DFT results

| Formula | Space group | System | Functional | Remark | Result |
|---|---|---|---|---|---|
| CaLaAgTe3 | Cmcm | - | PBEsol | - | bulk modulus 39 GPa |
| IrCa$_6$Sr$_2$ | Fm$\bar{3}$m, no. 225 | - | HSE06 | doubtful: it includes the strain energy of another functional's geometry | formation energy -0.1 eV/atom |
| Al$_3$Cu$_2$CoZrHf$_2$ | Amm2, no. 38 | (110) surface, 5.6 Å film | WC | - | density of states within about 0.2 eV of the Fermi level 0.848 states/eV per atom |
| MoPtNi4 | F-43m | Zn substituting for Ni, 1 in 16 | r²SCAN | - | lattice constant a 6.593 Å; mean distance from the doped site to its 6 nearest neighbours 2.332 Å; change in volume per atom 0.951 % |
| Cu$_2$NiCo$_3$ | P$\bar{6}$m2, no. 187 | (11$\bar{2}$0) surface, 3.7 Å film | PBEsol | doubtful | spin polarisation near the Fermi level -62.62 % |
| YLaSbO$_2$ | I4mm, no. 107 | (100) surface, 9.8 Å film | HSE12 | - | density of states within about 0.2 eV of the Fermi level 0.139 states/eV per atom |
| sodalite-type Mg$_4$P$_6$N$_{12}$S | - | antimony-for-magnesium substitution (SbMg), 1 in 8 | HSE06 | - | calculated widest gap near the Fermi level 1.957 eV; calculated gap between filled and empty levels 0.490 eV; net spin moment of the cell 1 μB; largest spin moment on one atom 0.519 μB |
| Ir$_2$Mg$_2$Si | P4/mbm, no. 127 | (100) surface, 12.2 Å film | r2SCAN+SOC | - | surface energy 1.9 J/m2 |
| orthorhombic SiS2 | Ibam | Rh substituting for Si, 6.25% Rh | rVV10 | - | net spin moment of the cell 1 μB; largest spin moment on one atom 0.401 μB |
| W$_3$Nb$_4$ | Cm, no. 8 | - | PET-OMAD-S (machine-learned potential) | - | volume 17 Å³/atom |
| InGa2Al4P7 | Imm2 | neutral Ga vacancy (site 1 of 2), 28-atom cell, from the pure elements | r²SCAN | - | formation energy 3.7 eV |
| YMg$_5$ | P4/mmm, no. 123 | - | LDA | - | volume 23 Å³/atom |
| Ge2AlTaO6 | - | sheet | LDA | - | electron affinity 3.3 eV |
| Mg3CdSn2O8 | C2/m | neutral O vacancy (next to 1 Cd, 1 Mg and 2 Sn), 28-atom cell | GW (G₀W₀@r2SCAN) | - | calculated widest gap near the Fermi level 2.384 eV; calculated gap between filled and empty levels 2.384 eV |
| SrSeO$_3$ | P2$_1$/m, no. 11 | (001) surface, 12.5 Å film | WC | doubtful: it includes the strain energy of another functional's geometry | surface energy 0.3 J/m2 |
| Ga$_6$P$_5$As | C2, no. 5 | - | rVV10 | doubtful: it includes the strain energy of another functional's geometry | formation energy -0.4 eV/atom |